Simulation summary

## Ag₂InSn [#123], +3% biaxial strain in the (001) plane
revPBE results
remark: doubtful
mean carrier speed at the Fermi energy: 10.59 10⁵ m/s

## L12 Pd₃Au [#221]
LDA results
remark: doubtful
mean carrier speed at the Fermi energy: 2.438 10⁵ m/s

## InBSb₂ [#160], at 1.5 GPa
optB88-vdW results
remark: doubtful
mean carrier speed at the Fermi energy: 4.554 10⁵ m/s

## RuCu₂ [#225], on the lattice of CoCu2
PBEsol results
mean carrier speed at the Fermi energy: 2.560 10⁵ m/s
largest atomic spin magnetic moment: 1.049 μ_B